* Sr2InTaO6 (#146): r²SCAN density 6.43 g/cm³, energy above competing phases 103 meV/atom, cohesive energy 5.97 eV/atom
* AgFe2Cl7 (#15): r2SCAN+U+rVV10 density 3.59 g/cm³, energy above competing phases 47 meV/atom